## BaGe$_7$As$_3$P$_9$ (space group No. 1)
SCAN+rVV10 results
remark: doubtful: it includes the strain energy of another functional's geometry
formation energy from the elements: -0.20 eV per atom

## HgCdMgS$_3$ (space group No. 44)
PET-OMat-S (machine-learned potential) results
remark: without LO-TO splitting
maximum zone-center phonon frequency (no LO-TO splitting): 331 cm^-1

## Pb6Se5Te (space group P-3m1), (10-10) surface, 7.5 Å film
DFT-HSE06 results
conduction band minimum below the vacuum level: 3.98 eV

## Sc$_4$SeTe$_5$ (space group No. 12)
DFT-HSE06 results
electronic density of states near the Fermi level (within about 0.4 eV): 0.104 states/eV per atom